- monoclinic HfNF (P2_1/c): HSE06 computed minimum direct band gap 4.15 eV, computed Eg (with SOC) 3.68 eV, computed Eg^dir (with SOC) 4.13 eV
- Li2PdF5 (Cmcm): HSE06 computed minimum direct band gap 2.90 eV
- olivine-type CaYGaO4: HSE06 computed minimum direct band gap 5.38 eV, computed Eg (with SOC) 5.38 eV
- orthorhombic ZnNiFeO(PO4)2 (Pnma): HSE06 computed minimum direct band gap 1.06 eV